Calculated properties

## Hf2MnB2 (P4/mbm), (101) surface, 4.4 Å film
HSE06 results
workfunction: 3.59 eV

## Co1 P2 Ru1 Sc1(100) surface (I-4m2), d_slab = 7.6 Å
PBEsol results
workfunction: 4.49 eV

## Ca1 Cd2 Cu9(100) surface (P4/mbm), d_slab = 12.4 Å
LDA results
workfunction: 4.45 eV

## Pd5 S2(001) surface (C2/c), d_slab = 8.0 Å
PBEsol results
workfunction: 5.21 eV

## Mg4Pt2GaGe, (11-20) film, about 11 Å thick (on the ordered crystal's own axes)
r2SCAN results
workfunction: 4.26 eV

## HgCd2 (I4/mmm), (001) surface, 13.0 Å film
PBEsol results
workfunction: 3.88 eV

## Ni8Sb (I4/mmm), (001) surface, 3.6 Å film
r2SCAN results
workfunction: 4.73 eV

## Ni1 Ru1 W2(100) surface (I4/mmm), d_slab = 7.6 Å
MS1 results
workfunction: 4.59 eV

## Mn1 Mo1 Nb1 Ta1(110) surface (P4mm), d_slab = 11.0 Å
HISS results
remark: doubtful: the cells may be in different spin or electronic states, so their differences needn't come from the stated change
workfunction: 4.72 eV

## Co1 Ge2(101) surface (I4/mcm), d_slab = 3.8 Å
HSE06 results
workfunction: 4.75 eV

## N1 Ti2 Zn1, (10-10)-oriented film, roughly 13 angstroms thick
optPBE-vdW results
workfunction: 4.10 eV

## TaMoNiAl (F-43m), (110) surface, 4.3 Å film
r2SCAN+rVV10 results
workfunction: 4.49 eV

## CaAs2 (P21/m), (010) surface, 7.5 Å film
r2SCAN results
workfunction: 4.02 eV

## V4W3Cr (P4/mmm), (110) surface, 4.3 Å film
WC results
workfunction: 4.42 eV

## Au1 Nb1 Se2(10-10) surface (P6_3/mmc), d_slab = 8.9 Å
PBEsol results
workfunction: 4.37 eV

## C2 N2 Ti5 V3(010) surface (Cm), d_slab = 3.4 Å
r2SCAN+rVV10 results
remark: doubtful: the cells may be in different spin or electronic states, so their differences needn't come from the stated change
workfunction: 3.66 eV